| Formula | Space group | System | Theory | Remark | Result |
|---|---|---|---|---|---|
| TiPt3 | I4/mmm | (100) surface, 9.7 Å film | DFT-LDA | - | density of states N(E) averaged over approximately E<sub>F</sub> ± 0.2 eV 0.845 states/eV per atom |
| LaY<sub>2</sub>Cu<sub>2</sub>Al<sub>7</sub> | #12 | neutral antisite La on the Cu sublattice, periodic cell with 36 atoms | r2SCAN meta-GGA | - | density of states N(E) averaged over approximately E<sub>F</sub> ± 0.4 eV 0.404 states/eV per atom |
| strontium thioaluminate | #66 | neutral S vacancy defect (site 2 of 2), 28-atom cell, μ<sub>i</sub> = μ<sub>i</sub>(pure element) | MS2 | doubtful: it includes the strain energy of another functional's geometry | defect formation energy 3.8 eV |
| SrScAgSeTe2 | Cmcm | neutral Ag-on-Se antisite, 36-atom cell, from the pure elements | r2SCAN meta-GGA | - | defect formation energy 3.4 eV |
| YFeIrSi<sub>2</sub> (100) | #119 | 8.0 Å slab | r2SCAN meta-GGA | - | surface energy 2.1 J/m^2 |
| Ag<sub>4</sub>Hg<sub>2</sub>Sn<sub>2</sub>SeS<sub>7</sub> | #1 | - | B1WC | doubtful: it includes the strain energy of another functional's geometry | alloy formation enthalpy from the Pmn21 parent compounds Ag<sub>2</sub>HgSnSe<sub>4</sub> and Ag<sub>2</sub>HgSnS<sub>4</sub> -0.750 meV per atom |
| TiPtS<sub>4</sub> | #109 | - | SevenNet-0 (machine-learned potential) | - | average volume per atom 19 Å³/atom |
| TiPdGe (11-20) | #187 | 4.3 Å slab | r2SCAN+rVV10 | doubtful: it includes the strain energy of another functional's geometry | surface energy 1.8 J/m^2 |
| ScPdIn<sub>2</sub> (110) | #12 | 4.5 Å slab | HSE12 | doubtful: it includes the strain energy of another functional's geometry | surface energy 1.1 J/m^2 |
| ZrPdIn<sub>5</sub> | #123 | Ni dopant on a Pd site, doped with 16.7% nickel | r2SCAN meta-GGA | - | density of states N(E) averaged over approximately E<sub>F</sub> ± 0.4 eV 0.453 states/eV per atom |
| InGaBi2 | - | (110) film, about 13 Å thick (on the ordered crystal's own axes), with P for the outermost Bi | WC | doubtful | density of states N(E) averaged over approximately E<sub>F</sub> ± 0.2 eV 0.409 states/eV per atom |
| YRuSi (100) | #129 | 10.4 Å slab | r2SCAN meta-GGA | - | work function 3.7 eV |
| L10 FePt | P4/mmm | Cu substituting for Fe, 1 in 16 | r2SCAN meta-GGA | - | density of states N(E) averaged over approximately E<sub>F</sub> ± 0.4 eV 0.598 states/eV per atom; spin polarization near E<sub>F</sub> -54.82 %; net spin magnetic moment per cell 54.12 μB; maximum atom-resolved spin moment 3.361 μB |
| Y4ScSe7 | Cm | S substituting for Se (site 5 of 7), 1 in 21 | MS-PBEl | - | density of states N(E) averaged over approximately E<sub>F</sub> ± 0.4 eV 0.202 states/eV per atom |
| thallium trifluoride (010) | #62 | 10.6 Å slab | HSE06 hybrid DFT | - | surface energy 0.1 J/m^2 |
| Ti<sub>2</sub>Ge (001) | #139 | 14.3 Å slab | HSE06 hybrid DFT | - | density of states N(E) averaged over approximately E<sub>F</sub> ± 0.2 eV 0.797 states/eV per atom |